First-principles data

saddle point for the gas-phase NbI5 + N2H4 → Nb(NH2NH)I4 + HI protonolysis reaction, step 1 of 2 along the singlet reaction coordinate
functional: ωB97X-D3(BJ)
H–I separation for the bond created by the reaction: 2.39 Å
Mayer bond order of the H–I bond formed in the reaction: 0.22

clean (110) surface of tantalum, C atom (in C2H5O; bonded to 2 H, O and C) of reacted EtOH (split into C2H5O (on Ta) and H (on Ta)), adsorbate coverage of 0.81 per nm²
functional: r2SCAN ΔSCF on r2SCAN+rVV10 geometries
remark: not checked against measurements; other products may be lower
core-level C 1s binding-energy shift (relative to C bonded to 2 H, O and C in gaseous EtOH, after adding the adsorbate-free surface's work function): -1.11 eV
initial-state part of the C 1s shift (relative to C bonded to 2 H, O and C in gaseous EtOH, after adding the adsorbate-free surface's work function): 1.66 eV
final-state (screening) part of the C 1s shift (relative to C bonded to 2 H, O and C in gaseous EtOH, after adding the adsorbate-free surface's work function): -2.77 eV

near-surface diffusion of atomic H into the Cu(110) slab, H coverage 1.8 atoms/nm², from the most stable subsurface site up to 2.15 Å deep to the most stable site at 2.15–4.3 Å depth, tunneling neglected
functional: RPBE + harmonic transition-state theory on rescaled rev-vdW-DF2 geometries and vibrations
rate constant at 200 °C expressed as log₁₀(k/s⁻¹): 8.3
rate constant at 300 °C expressed as log₁₀(k/s⁻¹): 9.1
rate constant at 400 °C expressed as log₁₀(k/s⁻¹): 9.7

aqueous conversion of [Sn(HPO4)(OH)4(H2O)]²⁻ (octahedral, singlet, ligand bound by 1 phosphoryl O, protonated at phosphoryl O) to [Sn(H2PO4)(OH)5]²⁻ (octahedral, singlet, ligand bound by 1 phosphoryl O, protonated at phosphoryl O ×2), balanced by liquid water; ligand, in any protonation state: phosphate
functional: ωB97M-V/SMD//B3LYP-D4 with 12 explicit outer waters and a learned potential's vibrations
remark: not checked against measurements; unsure by about 10 kJ/mol
standard free energy change ΔG° at 25 °C: 29.0 kJ/mol

amorphous SiO2 with a surface OH density of 4.1 nm⁻², etch step (*O)3SiF + FNO(g) → (*O)2SiF2 + *ONO (FNO breaking the Si-O back bond), site: Si, initial bonds: F 1.58 Å, O 1.60 Å, O 1.61 Å, O 1.63 Å, bond broken: 1.60 Å, cell area: 1.45 nm²
functional: rev-vdW-DF2//r2SCAN+rVV10
remark: r2SCAN+rVV10 missed its lab check on barriers; a lower path may exist; one patch of a glass that a learned potential made; one site of one small amorphous model; the reference surface relaxed to a lower form; the surface is metastable, as it has a lower form
activation energy from the adsorbed state: 0.53 eV
transition-state energy minus the sum of the isolated reactant energies: 0.09 eV
backward barrier: 0.07 eV
overall forward barrier (maximum energy rise between any two states in reaction order): 0.53 eV

[Si(C2H4NO2)(OH)3] species in an aqueous medium, trigonal bipyramidal, singlet, ligand bound by 1 amine N and 1 carboxyl O; ligand, in any protonation state: glycinate
functional: B3LYP-D4/C-PCM with 12 explicit outer waters
average Si–O(carboxyl) bond length: 1.754 Å
average Si–N(amine) bond length: 1.992 Å
average Si–O(hydroxide) bond length: 1.675 Å
n_HB donated to outer-shell waters: 4
count of accepted hydrogen bonds from outer-sphere water: 5

dissociative electron capture by CF3OCH3 in the gas phase giving CF3 + OCH3⁻, parent molecule: methyl trifluoromethyl ether
functional: PBE0-D3(BJ)//ωB97X-D3(BJ)
remark: not checked against measurements
thermochemical onset at 0 K: 2.83 eV

N2/HfN(100) with mixed Hf/N termination
functional: rev-vdW-DF2
remark: this method missed its lab check on binding energies; the program warned about an electronic state
free energy of adsorption with harmonic vibrational contributions at 200 °C and 10 Pa: 0.36 eV
free energy of adsorption with harmonic vibrational contributions at 300 °C and 10 Pa: 0.57 eV
free energy of adsorption with harmonic vibrational contributions at 400 °C and 10 Pa: 0.78 eV

crystalline germanium (Fd-3m) with 2.0×10²⁰ cm⁻³ of arsenic impurities occupying 0.463% of the lattice sites, neutral dopants on a regular lattice, r2SCAN cell of the dopant-free crystal, SOC off, L valley used for the CBM
functional: TASK on r2SCAN geometries
remark: not checked against measurements
host-core-aligned shift of the valence band maximum (VBM) with doping: -0.021 eV
Bloch spectral weight of the VB edge: 100 %
fraction of the valence band edge state on arsenic: 0.3 %
change in CBM energy due to doping, with the host atom cores as reference: -0.040 eV
unfolded spectral weight of the conduction band minimum: 98 %
percentage contribution of arsenic to the conduction band minimum (CBM): 1.2 %

singly coordinated O bonded to one Hf near the a-HfO2/monolayer MoS2 interface, z = 2.0 Å into amorphous HfO2, with z = 0 at interface 1
functional: HISS
remark: one site in one model; the same calculation in HSE06 missed its lab check
effective correlation energy U (negative for negative-U behavior), charge state 0: -0.04 eV

one Au atom on free-standing monolayer 1T-TiS2 with one S vacancy in the upper face, where it lands from above, in a periodic sheet of 47 atoms
functional: r2SCAN+rVV10
adatom-side work function: 5.55 eV

CNC(CH3)NC adsorbed on Rh(111)
functional: rev-vdW-DF2
net Bader charge of the adsorbate: -0.55 e
ΔΦ (after minus before adsorption) at one adsorbate per 1.01 nm²: -0.42 eV
upper end of the adsorbate's harmonic vibrational spectrum: 3066 cm^-1